Calculated properties

According to DFT-PBEsol, TiC/AlN (14 ML)/GaN at −2% strain with In in channel layer 2 (remark: planes in order from the GaN) has a n_s of 20.0 10¹²/cm², an avg. barrier height of 2.30 eV, a smallest buckling of any nitride plane of 0.59 Å, a 2D electron gas depth of 3.61 Å and a subband energy separation of 1.02 eV.

At the PBE level, the TiN/AlN/GaN heterostructure at a strain of −1.5% with a nine-monolayer AlN barrier and In in channel plane 2 (remark: planes in order from the GaN) shows a n_s of 20.1 10¹²/cm², an avg. barrier height of 1.87 eV, a smallest buckling of any nitride plane of 0.60 Å, a 2D electron gas depth of 3.79 Å and a subband energy separation of 0.964 eV.

According to DFT-PBEsol, NbN on a seven-monolayer aluminum nitride film on GaN strained by −2.4%, with indium in channel plane 2 (remark: planes in order from the GaN) has a n_s of 17.6 10¹²/cm², an avg. barrier height of 1.78 eV, a smallest buckling of any nitride plane of 0.60 Å, a 2D electron gas depth of 3.62 Å and a subband energy separation of 1.06 eV.

At the LDA level, NbC on nitride planes Al·Al·Al·Al·Al·Al·Al·Al·Al·Al·Al·Al·Al on GaN at −2.4% strain, In in channel plane 4 (remark: planes in order from the GaN) shows a n_s of 23.4 10¹²/cm², a smallest buckling of any nitride plane of 0.58 Å and a 2D electron gas depth of 7.77 Å.

According to PBE, HfN/13 ML AlN/GaN at −2.4% strain with In in channel monolayer 2 (remark: planes in order from the GaN) has a n_s of 37.7 10¹²/cm², an avg. barrier height of 1.62 eV, a smallest buckling of any nitride plane of 0.60 Å, a 2D electron gas depth of 3.72 Å and a subband energy separation of 1.10 eV.

According to PBE, Ti on nitride planes Al·Al·Ga·Al·Ga·Al·Al·Al on GaN at −2.1% strain, In in channel plane 2 (remark: planes in order from the GaN) has a n_s of 12.6 10¹²/cm², an avg. barrier height of 1.32 eV, a 2D electron gas depth of 3.72 Å and a subband energy separation of 1.01 eV.